Q: What does r²SCAN give for Tl2SiSe3 (P-1)?
A: The calculated E_g is 1.90 eV.
When Tl2SiSe3 (phase not stated) is measured, the band gap is 2.1 eV.

Task: estimate the DD-RSH-CAM with spin-orbit coupling result for wurtzite cadmium sulphide (P6_3mc).
Answer: calculated E_g 2.76 eV
Experimentally, it has a band gap of 2.4 eV (bulk).

Task: estimate the HSE result for monoclinic Pb5S2Br6 (C2/m).
Answer: calculated E_g 2.43 eV

Task: estimate the HSE result for RbGaSe3 (P21/c).
Answer: calculated E_g 2.55 eV

Q: What does HSE give for Ca4LuO(BO3)3 (Cm)?
A: The calculated E_g is 6.24 eV.

Q: What does HSE give for rhombohedral InGaTe (R-3m)?
A: The calculated E_g is 0.00 eV.

Q: What does r2SCANh give for tetragonal Zr3GeO8 (I-42m)?
A: The calculated E_g is 5.52 eV.

Q: What does r2SCANh give for Mg24InAl15N32 (P1)?
A: The calculated E_g is 3.85 eV.

Task: estimate the r2SCAN+rVV10 result for monoclinic Sr2GaSnN (P2_1/m).
Answer: calculated E_g 0.00 eV

Q: What does r²SCAN give for tetragonal CuBe3S4 (I-42m)?
A: The calculated E_g is 0.00 eV.

Task: estimate the r2SCANh result for orthorhombic Hf2ZrN4 (Cmcm).
Answer: calculated E_g 0.78 eV

Task: estimate the G0W0 from HSE06 with spin-orbit coupling result for triclinic La4Se7S (P1) (start: HSE06).
Answer: calculated E_g 0.93 eV

Q: What does DD-RSH-CAM with spin-orbit coupling give for 2H-zinc(II) selenide?
A: The calculated E_g is 2.97 eV.
Measurements on it find a band gap of 2.8 eV (wurtzite, 300 K, direct).

Task: estimate the HSE result for trigonal Cs24Pr8GaSb15O48 (P3m1) (remark: 4f levels left out).
Answer: calculated E_g 3.88 eV

Task: estimate the an optimally tuned hybrid with spin-orbit coupling result for β-tin tetraborate.
Answer: calculated E_g 6.19 eV

Q: What does r2SCANh give for NaCu15Ga16Te16S16 (P1)?
A: The calculated E_g is 1.62 eV.